formula	system	functional	remark	decadic logarithm of the forward rate coefficient in s⁻¹ at 200 °C	decadic logarithm of the forward rate coefficient in s⁻¹ at 300 °C	decadic logarithm of the forward rate coefficient in s⁻¹ at 400 °C	log10 kb (s⁻¹ per site, unit coverages) at 300 °C
the reaction Ru(Me-amd)2* → Ru(CH3NC(CH3)NCH2)(Me-amd)* + H* on Ru(10-11)	Me-amd: N,N'-dimethylacetamidinate	harmonic transition-state theory on RPBE//rev-vdW-DF2	-	6.2	7.4	8.3	4.4
loss of one H atom from adsorbed CH3C(O)CHC(CH2)O to the Mo(321) surface, leaving CH2C(O)CHC(CH2)O* and H*	-	harmonic transition-state theory on r²SCAN+rVV10//rev-vdW-DF2	the same calculation in rev-vdW-DF2 missed its lab check on barriers	7.8	8.6	9.2	3.9